formula & space group & method & result \\
\hline
PuCrHgO6 & C2/c & r2SCAN+U & mean Hg Bader volume 20.2 Å3; mean Cr Bader volume 7.7 Å3; mean Pu Bader volume 13.5 Å3; mean O Bader volume 14.0 Å3 \\
Ca4LuO(BO3)3 & Cm & r²SCAN & O 2p electron count per atom (filled states) 5.1; normalized first moment of the occupied O 2p projected density of states about the VBM -2.28 eV \\